Computed values

With GGA-PBEsol, we obtain for Au4Ge4LaY3 (C2/m) (remark: doubtful: the cell and its end members may not have kept one structure) an energy relative to the composition-weighted average of LaAuGe and YAuGe in their P63/mmc forms of -0.446 meV/atom.